At the r²SCAN+rVV10 level, Au-197 Moessbauer spectrometry of Au2Li2RbSb2 in R-3m shows an Au quadrupole splitting of 2.50 mm/s, a principal EFG component Vzz at the Au site of 23.5 ×10²¹ V/m² and a quadrupole asymmetry parameter for gold of 0.00. At the r²SCAN+rVV10 with HSE06 band edges level, Fm-3m BaO(100) on P63/m Si3N4(10-10) (remark: this method missed its lab check) shows a valence-band offset (film minus the substrate) of -0.28 eV and a conduction-band offset (film minus the substrate) of -2.84 eV.